{"compound": "α-Al2O3", "space_group": "R-3c", "system": "Mg on Al's site next to Zr on Al's site, charge -1, spin 1/2, about C1 symmetry, nucleus: O with 3 Al at 1.80 to 1.95 Å and 1 Zr at 2.09 Å, 2.09 Å from the atom with the most spin", "method": "PBEsol on HSE06 geometries", "isotropic ¹⁷O HFCC [MHz]": 2.14, "axial component of the ¹⁷O hyperfine tensor, (A∥ − A_iso)/2 [MHz]": -6.06, "oxygen-17 quadrupole coupling constant (QCC) [MHz]": 2.20, "net unpaired spin inside the atomic Voronoi polyhedron [electrons]": 0.069}
{"compound": "monoclinic HfO2", "space_group": "P21/c", "system": "N on O's site next to interstitial Li, charge -1, spin 1/2, on the O site with 4 Hf at a mean 2.20 Å, about C1 symmetry, nucleus: O with 1 Li at 2.03 Å and 4 Hf at 2.14 to 2.30 Å, 3.93 Å from the atom with the most spin", "method": "DD-PBE0 on HSE06 geometries", "remark": "this charge is never the stable one", "isotropic ¹⁷O HFCC [MHz]": -7.09, "axial component of the ¹⁷O hyperfine tensor, (A∥ − A_iso)/2 [MHz]": -3.93, "oxygen-17 quadrupole coupling constant (QCC) [MHz]": 1.04, "net unpaired spin inside the atomic Voronoi polyhedron [electrons]": 0.031}
{"compound": "monoclinic ZrO2", "system": "complex of Si on the Zr site and Ge on the Zr site (Si_{Zr}–Ge_{Zr}), charge +1, spin 1/2, about C1 symmetry, nucleus: O with 3 Zr at 2.12 to 2.25 Å and 1 O at 2.14 Å, with the most spin", "method": "HSE06", "isotropic ¹⁷O HFCC [MHz]": -79.0, "axial component of the ¹⁷O hyperfine tensor, (A∥ − A_iso)/2 [MHz]": -91.8, "oxygen-17 quadrupole coupling constant (QCC) [MHz]": -8.56, "EFG asymmetry parameter η": 0.06, "net unpaired spin inside the atomic Voronoi polyhedron [electrons]": 0.575, "PAW-sphere s spin population of the atom [electrons]": 0.014}
{"compound": "ordered Hf0.5Zr0.5O2", "space_group": "Pc, #7", "system": "complex of interstitial H and Mg on the Hf site (H_{i}–Mg_{Hf}), polar orthorhombic phase, Hf and Zr in alternate (001) planes, charge 0, spin 1/2, about C1 symmetry, nucleus: O with 2 Hf at 2.02 to 2.22 Å and 1 Zr at 2.17 Å, 2.59 Å from the atom with the most spin", "method": "DD-PBE0 on HSE06 geometries", "remark": "this charge is never the stable one", "isotropic ¹⁷O HFCC [MHz]": -13.5, "axial component of the ¹⁷O hyperfine tensor, (A∥ − A_iso)/2 [MHz]": -13.6, "oxygen-17 quadrupole coupling constant (QCC) [MHz]": 1.84, "net unpaired spin inside the atomic Voronoi polyhedron [electrons]": 0.078}